- Ti3TaSn2 [P-3m1]: PET-MAD-S 1.6 (machine-learned potential) (remark: without LO-TO splitting) highest optical phonon frequency at Γ 278 cm-1